Simulation summary

optB88-vdW//rev-vdW-DF2 predicts that the reaction Zn(C2H5)* + MoOF4* → Zn(C2H5)F* + MoOF3* on Mo(110) (remark: the same calculation in rev-vdW-DF2 missed its lab check; only an estimate, as no saddle converged) has a reaction barrier referenced to the separately adsorbed reactants of 0.97 eV.

RPBE//rev-vdW-DF2 gives the reaction CCHCH(O)CHCHC* + O* → CCHCHC(O)CHC* + OH* on the Ru(10-15) surface (remark: a much lower path may exist) a reaction barrier referenced to the separately adsorbed reactants of 2.07 eV.

r2SCAN+rVV10//rev-vdW-DF2 predicts that the reaction CH2CH* + O* → C2H2* + OH* on the Rh(211) surface (remark: the same calculation in rev-vdW-DF2 missed its lab check; the slab's lower magnetic state isn't used) has a reaction barrier referenced to the separately adsorbed reactants of 1.14 eV.